Calculated properties

| Compound | System | Functional | Remark | Log10 of the reaction probability per collision from the gas (300 °C, if the layer doesn't block it) |
|---|---|---|---|---|
| reaction Cu(iPr-amd)* → Cu(CH3CH(CH2)NC(CH3)NCH(CH3)CH3)* + H* on Al-terminated θ-CuAl2(001) precovered with 2.7 CH3CH(CH2)CH3 per nm² | 1.83 nm² cell, iPr-amd: N,N'-diisopropylacetamidinate | harmonic transition-state theory on RPBE//rev-vdW-DF2 | the surface itself rearranges; counts from the reactant's rearranged layer; the search may have missed a lower arrangement of the layer; may be too fast, as any rise to the separated fragments isn't counted | -8.4 |
| the reaction Rh(MeCp)(chd)* → Rh(chd)* + (MeCp)* on Rh(211) precovered with 1.7 (MeCp) per nm² | 1.78 nm² cell, chd: 1,3-cyclohexadiene | harmonic transition-state theory on r2SCAN+rVV10//rev-vdW-DF2 | the same calculation in rev-vdW-DF2 missed its lab check on clean surfaces' barriers; the layer has a lower arrangement that the search missed; the barrier may be far too high, as the top wasn't joined to the reactant; no saddle, as the path falls straight to the products; the slab's lower magnetic state isn't used; may be too fast, as any rise to the separated fragments isn't counted | 0.0 |
| reaction HCOOH* → HCO* + OH* on Mo(110) precovered with 1.1 PhMe per nm² | cell cross-section 1.75 nm^2 | harmonic transition-state theory on RPBE//rev-vdW-DF2 | any barrier to entering the layer is left out | -1.9 |
| elementary step Ru(acac)2(CO)$_{2}$(ads) → Ru(CH$_{3}$C(O)CHC(CH$_{2}$)O)(acac)(CO)$_{2}$(ads) + H(ads) on CO-precovered Ru(10$\bar{1}$5) (5.9 CO/nm²) | 1.69 nm² cell, acac: acetylacetonate | harmonic transition-state theory on r2SCAN+rVV10//rev-vdW-DF2 | the same calculation in rev-vdW-DF2 missed its lab check on clean surfaces' barriers; any barrier to entering the layer is left out; may be too fast, as any rise to the separated fragments isn't counted | 0.0 |
| chlorine transfer to the surface (Ti(CH$_{3}$)Cl$_{3}$* → Ti(CH$_{3}$)Cl$_{2}$* + Cl*) on Si-terminated C54-TiSi$_{2}$(111) with an initial I adatom density of 5.9 nm⁻² | cell cross-section 1.36 nm^2 | harmonic transition-state theory on r2SCAN+rVV10//rev-vdW-DF2 | the same calculation in rev-vdW-DF2 missed its lab check on clean surfaces' barriers; the layer has a lower arrangement that the search missed; any barrier to entering the layer is left out; may be too fast, as any rise to the separated fragments isn't counted | -4.4 |
| the reaction HCOOH* → HCOO* + H* on Ir(211) precovered with 9.1 CO per nm² | 1.09 nm² cell | harmonic transition-state theory on rev-vdW-DF2 | this method missed its lab check on clean surfaces' barriers; any barrier to entering the layer is left out | -2.2 |
| SiH$_{2}$Cl$_{2}$* dissociation to SiH$_{2}$Cl* + Cl* on the (10$\bar{1}$2) face of Si-terminated TaSi$_{2}$ carrying 7.9 CH$_{3}$O per nm² | cell cross-section 1.53 nm^2 | harmonic transition-state theory on rev-vdW-DF2 | this method missed its lab check on clean surfaces' barriers; the layer has a lower arrangement that the search missed; the saddle has no imaginary mode on a rigid slab; the surface itself rearranges; counts from the reactant's rearranged layer; the top may be too high, as its layer is in a higher form than the reactant's; the search may have missed a lower arrangement of the layer; may include a further rebuilding of the surface; a lower path, on which other bonds change too, may exist; the barrier may be too low, as DFT didn't follow the whole path | -11.0 |
| splitting of surface-bound TaF$_{5}$ into adsorbed TaF$_{4}$ and one fluorine adatom on the aluminum-terminated (110) face of Al$_{3}$Ta precovered with 17.2 hydrogen atoms per square nanometer | cell cross-section 1.4 nm^2 | harmonic transition-state theory on RPBE//rev-vdW-DF2 | the surface itself rearranges; the search may have missed a lower arrangement of the layer; may include a further rebuilding of the surface; any barrier to entering the layer is left out; may be too fast, as any rise to the separated fragments isn't counted | -5.5 |
| reaction Co(iPr-amd)2* → Co(CH3CH(CH3)NC(CH3)NC(CH3)CH3)(iPr-amd)* + H* on Co/Si-terminated CoSi(100) precovered with 2.6 CH3 per nm² | 1.56 nm² cell, iPr-amd: N,N'-diisopropylacetamidinate | harmonic transition-state theory on optB88-vdW//rev-vdW-DF2 | the same calculation in rev-vdW-DF2 missed its lab check on clean surfaces' barriers; the barrier may be far too high, as the path may not begin at the reactant's lowest pose; may be too fast, as any rise to the separated fragments isn't counted | 0.0 |
| dissociation of adsorbed SiH$_{2}$I$_{2}$ into SiHI$_{2}$* and H* on Si-terminated WSi$_{2}$(112) (tetragonal phase) bearing 6.4 CH per nm² | cell cross-section 1.24 nm^2 | harmonic transition-state theory on optB88-vdW//rev-vdW-DF2 | the same calculation in rev-vdW-DF2 missed its lab check on clean surfaces' barriers; the surface itself rearranges; the layer rearranges into a higher form than its reference, and a lower one may exist; any barrier to entering the layer is left out; the saddle is mainly another motion than the bond's breaking | -4.0 |
| reaction Sc(MeCp)3* → Sc(cyclo[C(CH2)CHCHCHCH])(MeCp)2* + H* on Al/Sc-terminated Al3Sc(111) precovered with 6.9 H per nm² | cell cross-section 2.03 nm^2 | harmonic transition-state theory on r2SCAN+rVV10//rev-vdW-DF2 | the same calculation in rev-vdW-DF2 missed its lab check on clean surfaces' barriers; the barrier may be too high, as the path starts above the reactants' lowest state; the search may have missed a lower arrangement of the layer; any barrier to entering the layer is left out; may be too fast, as any rise to the separated fragments isn't counted | -7.8 |
| reaction Ni(iPr-amd)2* → Ni(CH3CH(CH3)NC(CH2)NCH(CH3)CH3)(iPr-amd)* + H* on Ni/Si-terminated NiSi(111) precovered with 3.9 I per nm² | 1.54 nm² cell, iPr-amd: N,N'-diisopropylacetamidinate | harmonic transition-state theory on RPBE//rev-vdW-DF2 | the barrier may be too high, as the path starts above the reactants' lowest state; may be too fast, as any rise to the separated fragments isn't counted | -26.9 |